We ran r2SCAN on the cubic AgCu4Zr(210) surface [F-43m, #216] and found that its surface formation energy is 1.93 J m-2.

We ran r2SCAN on B33 NiZr [Cmcm, #63] and found that its avg. imaginary dielectric constant from band-to-band transitions (800–2500 nm) is 43.4, its mean absorption cross section per unit volume of a small sphere in water at wavelengths from 700 to 1350 nm is 4.9 μm² per μm³ and its mean absorption cross section per unit volume of a small sphere in water at wavelengths from 400 to 700 nm is 13.3 μm² per μm³.

When the monoclinic STe2Y6(011) surface [P2_1/c, #14] is calculated with r2SCAN, the surface formation energy is 0.92 J m-2.

When orthorhombic MgO3V [Cmcm, #63] (temperature: 300) is calculated with Boltzmann equation in the hybrid HSE06 (remark: without scattering by spins), the average κ_L at room temperature (HSE06, BTE) is 14.76 W m⁻¹ K⁻¹, the smallest eigenvalue of κ_lat (HSE06, phonon BTE, T = 300 K) is 12.70 W m⁻¹ K⁻¹ and the lattice thermal conductivity anisotropy ratio κ_max/κ_min at room temperature (BTE, HSE06) is 1.25.